{"formula": "pyrite-type PdN2(110) surface", "case": "6.9 Å film", "xc": "HLE17", "remark": "doubtful: a label or description may not fit the structure that was computed", "work function [eV]": 5.73}
{"formula": "SnAgY(10-10) surface", "sg": "P6_3mc, No. 186", "case": "4.0 Å film", "xc": "DFT-PBEsol", "computed band gap [eV]": 0.00}
{"formula": "HfGe2BiO8", "sg": "I-4m2", "case": "(100) surface, 10.2 Å film", "xc": "mBEEF", "density of states within about 0.2 eV of the Fermi level [states/eV per atom]": 0.199}
{"formula": "Cu3S2Cl2", "sg": "I2_13, No. 199", "xc": "DFT-PBEsol", "volume [Å³ per atom]": 20.1}